First-principles data

Formula  Theory  Remark  Base-10 logarithm of the forward reaction rate constant in s⁻¹ at 200 °C  Base-10 logarithm of the forward reaction rate constant in s⁻¹ at 300 °C  Base-10 logarithm of the forward reaction rate constant in s⁻¹ at 400 °C  lg(k$_{rev}$/s⁻¹) at 300 °C, site-normalised, unit coverages
CH$_{3}$C(C)CH* dissociation to CH$_{2}$C(C)CH* + H* at the (10$\bar{1}$5) surface of ruthenium  harmonic transition-state theory on optB88-vdW//rev-vdW-DF2  the same calculation in rev-vdW-DF2 missed its lab check on barriers  4.4  5.8  6.8  8.0